Formula	Symmetry	System	Theory	Remark	Result
GaCu₂BS₄(1 0 0) slab	I4̄	10.2 Å film	PBE+D3(BJ)	doubtful: it includes the strain energy of another functional's geometry	surface energy per unit area 1.35 J m-2
CuK₅Sb₂	R3̄m	substitutional lead impurity at the copper site, under +1.2% of biaxial strain in the (0001) plane (on the ordered crystal's own axes), 25% Pb	GGA-PBE	-	M_tot per cell 1 μ_B; maximum site-projected spin moment 0.514 μ_B
epsilon-FeSi-type NiSi(0 0 1) slab	-	6.8 Å film	GGA-PBEsol	-	electronic DOS in a window of about ±0.2 eV centered on the Fermi energy 0.388 states/eV per atom
Al₃Ru₂	I4/mmm	substitutional gallium impurity at the aluminum site (next to 9 Al and 5 Ru), 6.67% Ga	RPBE	-	electronic DOS in a window of about ±0.4 eV centered on the Fermi energy 0.332 states/eV per atom